When RbMgAsBr3Cl3 (space group P1, no. 1) is calculated with HSE06 hybrid DFT, the atomic volume is 32.8 Å3/atom.